Simulation summary

MnFe2P (Fm-3m) by DFT-r2SCAN → crystal density 7.68 g/cm^3, E_hull (compound itself excluded from the hull) 303 meV atom⁻¹, crystal binding energy relative to isolated atoms 4.08 eV per atom, DOS at the Fermi level 0.49 per eV per atom
Nb2Rh (I4/mcm) by DFT-PBE → crystal density 9.25 g/cm^3, E_hull (compound itself excluded from the hull) 70 meV atom⁻¹, crystal binding energy relative to isolated atoms 6.83 eV per atom, DOS at the Fermi level 0.87 per eV per atom
Cr3CoPt4 (P4/mmm) by DFT-PBE → crystal density 14.72 g/cm^3, E_hull (compound itself excluded from the hull) 40 meV atom⁻¹, crystal binding energy relative to isolated atoms 5.18 eV per atom, DOS at the Fermi level 0.76 per eV per atom
CsBaCl3 (Imma) by DFT-PBE → crystal density 3.02 g/cm^3, E_hull (compound itself excluded from the hull) 25 meV atom⁻¹, crystal binding energy relative to isolated atoms 3.74 eV per atom
thorium orthosilicate (I4_1/amd) by DFT-PBE → crystal density 6.54 g/cm^3, E_hull (compound itself excluded from the hull) -11 meV atom⁻¹, crystal binding energy relative to isolated atoms 7.23 eV per atom; vs observed: density = 6.7 g/cm³ (tetragonal, 298 K)
Ca2CoReO6 (P21/c) by r2SCAN+U → crystal density 6.06 g/cm^3, E_hull (compound itself excluded from the hull) -25 meV atom⁻¹
K2MnAuF8 (C2/m) by r2SCAN+U+rVV10 → crystal density 4.41 g/cm^3, E_hull (compound itself excluded from the hull) 34 meV atom⁻¹
ferrous oxide (I4/m) by r2SCAN+U → crystal density 2.89 g/cm^3, E_hull (compound itself excluded from the hull) 181 meV atom⁻¹; vs observed: FeO (cubic, Fm-3m): density = 5700 kg/m³, or 5.7 g/cm³ (298 K)
Cs2LiScI6 (R-3m) by r2SCAN+rVV10 → crystal density 4.52 g/cm^3, E_hull (compound itself excluded from the hull) -3 meV atom⁻¹, crystal binding energy relative to isolated atoms 3.21 eV per atom
EuAlSi (P6_3/mmc) by DFT-r2SCAN → crystal density 5.02 g/cm^3, E_hull (compound itself excluded from the hull) 10 meV atom⁻¹, crystal binding energy relative to isolated atoms 4.03 eV per atom, DOS at the Fermi level 0.54 per eV per atom
LiCoN (P2_1/c) by r2SCAN+rVV10 → crystal density 4.34 g/cm^3, E_hull (compound itself excluded from the hull) 15 meV atom⁻¹, crystal binding energy relative to isolated atoms 4.08 eV per atom
Rb3BeF5 (P-43m) by DFT-PBE → crystal density 3.27 g/cm^3, E_hull (compound itself excluded from the hull) 24 meV atom⁻¹, crystal binding energy relative to isolated atoms 4.26 eV per atom
CsFe(CN)3 (R3m) by DFT-r2SCAN → crystal density 3.55 g/cm^3, E_hull (compound itself excluded from the hull) -2 meV atom⁻¹, crystal binding energy relative to isolated atoms 5.54 eV per atom
Er3Pd2Al3Ge (P-62m) by DFT-PBE → crystal density 8.00 g/cm^3, E_hull (compound itself excluded from the hull) 87 meV atom⁻¹, DOS at the Fermi level 0.31 per eV per atom
SrNi2F6 (I-42m) by DFT-r2SCAN → crystal density 4.43 g/cm^3, crystal binding energy relative to isolated atoms 4.69 eV per atom
Hf9VIr3Si (P6_3/mmc) by DFT-r2SCAN → crystal density 14.11 g/cm^3, crystal binding energy relative to isolated atoms 6.87 eV per atom, DOS at the Fermi level 0.701 per eV per atom
Na11Pt2Au7 (C2/m) by DFT-r2SCAN → crystal density 8.06 g/cm^3, crystal binding energy relative to isolated atoms 2.66 eV per atom, DOS at the Fermi level 0.29 per eV per atom
PbThI6 (P-31c) by r2SCAN+rVV10 → crystal density 5.62 g/cm^3, E_hull (compound itself excluded from the hull) 39 meV atom⁻¹, crystal binding energy relative to isolated atoms 3.38 eV per atom
Fe2O3·2H2O (C2) by DFT-PBE → crystal density 2.69 g/cm^3, E_hull (compound itself excluded from the hull) 54 meV atom⁻¹, crystal binding energy relative to isolated atoms 4.24 eV per atom
TbGa2 (P6/mmm) by DFT-PBE → crystal density 7.78 g/cm^3, E_hull (compound itself excluded from the hull) -34 meV atom⁻¹, DOS at the Fermi level 0.41 per eV per atom
technetium tetrafluoride (Cmce) by r2SCAN+rVV10 → crystal density 4.66 g/cm^3, E_hull (compound itself excluded from the hull) 46 meV atom⁻¹, crystal binding energy relative to isolated atoms 4.38 eV per atom
RhSn4 (I4_1/acd) by DFT-r2SCAN → crystal density 8.26 g/cm^3, E_hull (compound itself excluded from the hull) 39 meV atom⁻¹, crystal binding energy relative to isolated atoms 3.90 eV per atom, DOS at the Fermi level 0.35 per eV per atom
CaMg2As2 (P-3m1) by r2SCAN+rVV10 → crystal density 3.43 g/cm^3, crystal binding energy relative to isolated atoms 3.53 eV per atom; vs observed: density = 3.4 g/cm³ (Al2CaSi2 type, X-ray density)
Cr3OsO6(OH)2 (C2/m) by DFT-r2SCAN → crystal density 6.28 g/cm^3, crystal binding energy relative to isolated atoms 5.06 eV per atom
Ba4FeO5 (P-4m2) by r2SCAN+U → crystal density 5.94 g/cm^3, E_hull (compound itself excluded from the hull) 29 meV atom⁻¹
MnTiCl5 (C2/m) by r2SCAN+U → crystal density 2.63 g/cm^3, E_hull (compound itself excluded from the hull) 7 meV atom⁻¹
RbInSe2 (I4/mcm) by r2SCAN+rVV10 → crystal density 4.99 g/cm^3, E_hull (compound itself excluded from the hull) -59 meV atom⁻¹, crystal binding energy relative to isolated atoms 3.34 eV per atom
Cs2KAg3Sb2 (R-3m) by DFT-r2SCAN → crystal density 4.95 g/cm^3, E_hull (compound itself excluded from the hull) 58 meV atom⁻¹, crystal binding energy relative to isolated atoms 2.37 eV per atom
Ba2AgBSe4 (C222) by r2SCAN+rVV10 → crystal density 5.84 g/cm^3, E_hull (compound itself excluded from the hull) 174 meV atom⁻¹, crystal binding energy relative to isolated atoms 4.25 eV per atom
CuMnF6 (P-1) by DFT-r2SCAN → crystal density 4.22 g/cm^3, E_hull (compound itself excluded from the hull) -63 meV atom⁻¹, crystal binding energy relative to isolated atoms 3.90 eV per atom
Zr3Ga2 (P4/mbm) by DFT-PBE → crystal density 6.84 g/cm^3, E_hull (compound itself excluded from the hull) -10 meV atom⁻¹, crystal binding energy relative to isolated atoms 5.32 eV per atom, DOS at the Fermi level 1.05 per eV per atom
NaPtAs (P2_13) by DFT-r2SCAN → crystal density 7.25 g/cm^3, crystal binding energy relative to isolated atoms 3.76 eV per atom, DOS at the Fermi level 0.19 per eV per atom